Simulation summary

| Compound | Symmetry | System | Functional | Work function [eV] |
|---|---|---|---|---|
| (10-10) Sc$_{4}$RhInGa$_{2}$ surface | R-3m | d$_{slab}$ = 4.1 Å | r²SCAN | 3.5 |
| (0 0 1) Ti$_{2}$TaGe$_{6}$ surface | C222 | d$_{slab}$ = 6.7 Å | HISS | 4.4 |
| Ti8Nb | I4/mmm | (001) surface, 4.0 Å film | GGA-PBEsol | 4.2 |
| Sr$_{3}$PdCu | - | thin (010)-oriented layer, about 8 Å thick, orientation given in the ordered crystal's axes, with barium in place of the outermost strontium | MS-PBEl | 2.2 |